{"formula": "reaction TiCpCl3(g) + 4 Al(CH3)3(g) → Al3Ti(s) + AlCl3(g) + 17/5 CpH(g) + 103/10 H2(g)", "xc": "optB88-vdW//rev-vdW-DF2", "remark": "this method missed its lab check, putting depositions too far uphill", "reaction energy without zero-point or thermal corrections [eV]": 7.22, "thermodynamic driving force as ΔG of reaction at 200 °C, each gas at 1 bar [eV]": 1.50, "thermodynamic driving force as ΔG of reaction at 300 °C, each gas at 1 bar [eV]": 0.64, "thermodynamic driving force as ΔG of reaction at 400 °C, each gas at 1 bar [eV]": -0.22}
{"formula": "reaction 3 Al(CH3CH(CH2)CH3)3(g) + 1/3 [CuCl]3(g) → CuAl2(s) + Al(CH3CH(CH2)CH3)2Cl(g) + 7 CH3C(CH2)CH3(g) + 7/2 H2(g)", "xc": "rev-vdW-DF2", "remark": "this method missed its lab check, putting depositions too far uphill", "reaction energy without zero-point or thermal corrections [eV]": 2.92, "thermodynamic driving force as ΔG of reaction at 200 °C, each gas at 1 bar [eV]": -3.82, "thermodynamic driving force as ΔG of reaction at 300 °C, each gas at 1 bar [eV]": -5.01, "thermodynamic driving force as ΔG of reaction at 400 °C, each gas at 1 bar [eV]": -6.21}
{"formula": "the gas-phase dissociation S(O)H → SO + H", "xc": "B2GP-PLYP-D3(BJ)//ωB97X-D3(BJ)", "remark": "not checked against measurements", "ΔE_diss(0 K) [eV]": 2.34}
{"formula": "Mg-for-Al substitution at the (21-30) 180° domain wall of wurtzite-structure AlN", "case": "an IDB* with a kink every 2½ cells, whose step moves those kinks, at +4% biaxial strain across the polar axis, charge -1, one defect per 83 Å² of wall", "xc": "PBEsol on r2SCAN+rVV10 geometries", "remark": "not checked against measurements; uncorrected for its images' field, which can attract the wall", "easier-direction activation barrier for a domain-wall step across the defect [eV]": 0.471, "harder-direction activation barrier for a domain-wall step across the defect [eV]": 0.475, "highest overall energy barrier for domain-wall motion past the defect in the easier direction [eV]": 0.706, "overall barrier to wall passage through the defect, higher-barrier direction [eV]": 0.758}